{"compound": "Ge", "system": "Se(Ge) center, q = +1, spin S = 1/2", "method": "DFT-r2SCAN", "remark": "sensitive to a small gap between the defect's levels", "Se self-force constant along the softest principal axis [eV/Å²]": 5.1, "intermediate principal on-site spring constant k_mid of selenium [eV/Å²]": 5.1, "on-site force constant of Se along the stiffest direction [eV/Å²]": 6.2}
{"compound": "protonolysis reaction WF6 + (CH3)2NNH2 → W(CH3N(CH3)NH)F5 + HF in the gas phase", "method": "r²SCAN-D4//ωB97X-D3(BJ)", "remark": "the same calculation in ωB97M-V missed its lab check on transition metals' reaction enthalpies", "enthalpy change from reactants to products at 298 K [kJ mol⁻¹]": 0.0}
{"compound": "Cl-capped silicon (100)-(2×1) surface, one Cl on each atom of the dimers", "system": "reaction SiH4 → SiH3* + H* (opening one of the surface's Si-Si bonds), supercell area 1.18 nm², p_gas = 10 Pa", "method": "transition-state theory on optB88-vdW//r²SCAN+rVV10", "remark": "r2SCAN+rVV10 missed its lab check on sticking probabilities; the product can fall back, so it assumes a further step that takes 1 s; with estimated vibrations", "lg(r_net / s⁻¹) per site, competing pathways excluded, T = 150 °C": -23.9, "lg(r_net / s⁻¹) per site, competing pathways excluded, T = 250 °C": -19.0, "lg(r_net / s⁻¹) per site, competing pathways excluded, T = 350 °C": -16.8, "lg(r_net / s⁻¹) per site, competing pathways excluded, T = 450 °C": -16.1}
{"compound": "amorphous SiO2 with one OH group to six Si (modelled as Si36O75H6)", "system": "one H2 molecule, at one cell's lowest site, centred 3.18 Å from the nearest atom of the undisturbed glass, closest contact H to O 2.96 Å", "method": "PBE0-D3(BJ) on r²SCAN+rVV10 geometries", "remark": "not checked against measurements; the glass is a bond-switching model", "insertion energy (from the gas phase, negative when bound) [eV]": -0.16}